TiWC2 [P63/mmc] by r²SCAN → density 10.50 g/cm³, cohesive energy 7.57 eV/atom, states at Fermi level 0.09 per eV per atom
Cu1 F7 V1 [Imma] by r2SCAN+U → density 3.23 g/cm³, energy above competing phases 20 meV/atom
Ti1 Zn1 [P4/mmm] by r2SCAN+rVV10 → density 6.19 g/cm³, cohesive energy 3.56 eV/atom, states at Fermi level 0.475 per eV per atom
Hg1 Ni1 [Pm-3m] by GGA-PBEsol → density 14.61 g/cm³, states at Fermi level 0.60 per eV per atom; vs experiment: Hg1 Ni1 (AuCu (L1_0) type, P4/mmm): density 15.4 g/cm³ (X-ray density, X-ray diffraction)
La1 Mn1 O4 Sr1 [I4mm] by r2SCAN+U+rVV10 → density 6.13 g/cm³, energy above competing phases -7 meV/atom, states at Fermi level 0.15 per eV per atom
Al1 Cr1 F6 Rb2 [Fm-3m] by r2SCAN+U → density 4.07 g/cm³, energy above competing phases 171 meV/atom
FeTaSe3 [P21/m] by r2SCAN+rVV10 → density 7.15 g/cm³, energy above competing phases 14 meV/atom, cohesive energy 4.98 eV/atom, states at Fermi level 0.13 per eV per atom
Ta$_{4}$AlC$_{3}$ MAX phase by r2SCAN+rVV10 → density 12.86 g/cm³, energy above competing phases 4 meV/atom, cohesive energy 8.21 eV/atom, states at Fermi level 0.35 per eV per atom; vs experiment: density 13.2 g/cm³ (β (413 MAX phase), theoretical density from lattice parameters)
double perovskite cesium sodium iron chloride [Fm-3m] by r2SCAN+U+rVV10 → density 3.42 g/cm³
Cu1 Ge2 La1 Mn1 [Cccm] by r²SCAN → density 7.08 g/cm³, energy above competing phases 24 meV/atom, cohesive energy 4.37 eV/atom, states at Fermi level 0.32 per eV per atom
Li2PdSb2 [P21/c] by r²SCAN → density 5.58 g/cm³, energy above competing phases 28 meV/atom, cohesive energy 3.03 eV/atom
Ag3 F12 La1 [R-3] by r²SCAN → density 5.00 g/cm³, energy above competing phases 82 meV/atom